First-principles data

According to LAK on r²SCAN geometries, InGaZnO4 (amorphous, quench rate = 270 K/ps) (pristine) (remark: such values missed their lab check; a learned potential made the glass) has a mean size of the quadrupole coupling C_Q of ⁶⁷Zn (highest of 8 quenched samples) of 26.7 MHz, a scatter (1σ) of the mean size of the quadrupole coupling C_Q of ⁶⁷Zn (over 8 quenched samples) of 2.3 MHz, a mean size of the quadrupole coupling C_Q of ⁷¹Ga (mean over 8 quenched samples) of 16.8 MHz, a mean size of the quadrupole coupling C_Q of ⁷¹Ga (lowest of 8 quenched samples) of 15.3 MHz, a mean size of the quadrupole coupling C_Q of ⁷¹Ga (highest of 8 quenched samples) of 19.2 MHz and a scatter (1σ) of the mean size of the quadrupole coupling C_Q of ⁷¹Ga (over 8 quenched samples) of 1.1 MHz.